Simulation summary

In experiments on FeSi2 (P4/mmm), the formation enthalpy is -77.8 kJ/mol (tetragonal).
Q: What does DFT-r2SCAN give for tetragonal FeSi₂ (remark: doubtful: it includes the strain energy of another functional's geometry)?
A: The ΔE_f is -0.18 eV per atom.